Simulation summary

SnPtO<sub>4</sub> [Cmmm, orthorhombic] by optB86b-vdW => calculated energy gap 0.00 eV